Simulation summary

| crystal | symmetry | system | functional | remark | result |
|---|---|---|---|---|---|
| CaNb3O8 | Cm | (001) surface, ending in O over 2 O and, on the other side, ending in 2 O over CaNbO | DFT-r2SCAN | - | avg. surface energy γ$_{s}$ 0.71 J/m²; azimuthally averaged mean surface stress (tensile > 0) 3.1 N/m |
| KNaS | Pnma | vacant Na site, at the defect's most favorable μ limit | r²SCAN with HSE06 band edges | further charges may be stable | defect formation energy at mid-gap 0.13 eV |